We ran r2SCAN meta-GGA on PrAuPb [P63/mmc] and found that its crystal density is 11.24 g/cm³, its formation energy with respect to competing phases is 133 meV per atom and its DOS at the Fermi level is 0.32 per eV per atom.
We ran r2SCAN meta-GGA on Co13Au2 [P-1] and found that its crystal density is 10.73 g/cm³, its formation energy with respect to competing phases is 113 meV per atom, its crystal binding energy relative to isolated atoms is 4.44 eV/atom and its DOS at the Fermi level is 0.78 per eV per atom.
We ran optB86b-vdW on NiAs-type VP and found that its crystal density is 5.15 g/cm³, its formation energy with respect to competing phases is 9 meV per atom and its DOS at the Fermi level is 0.65 per eV per atom. In the lab, VP (P63/mmc) shows a density of 4.7 g/cm³ (hexagonal).
We ran r²SCAN+rVV10 on MgZn3Se4 [P-43m] and found that its crystal density is 4.77 g/cm³, its formation energy with respect to competing phases is 18 meV per atom and its crystal binding energy relative to isolated atoms is 3.17 eV/atom.